Simulation summary

AlAu2Y (Fm-3m), on the lattice of YAu2In by DFT (LDA) (remark: without LO-TO splitting) => highest Γ-point phonon frequency 176 1/cm
Al2BP2As (I-4m2), -1% uniaxial strain along [100] by DFT (r2SCAN) (remark: without LO-TO splitting) => highest Γ-point phonon frequency 642 1/cm
InB2P2Sb (P3m1) by PET-MAD-S 1.6 (machine-learned potential) (remark: without LO-TO splitting) => highest Γ-point phonon frequency 708 1/cm
CoSn2 (Fm-3m), -1% biaxial strain in the (001) plane by MACE-MPA-0 (machine-learned potential) (remark: without LO-TO splitting) => highest Γ-point phonon frequency 195 1/cm